Computed values

With DFT-r2SCAN, we obtain for Cl2F4Rb2S (I4/m) a formation energy from the elements of -1.87 eV/atom.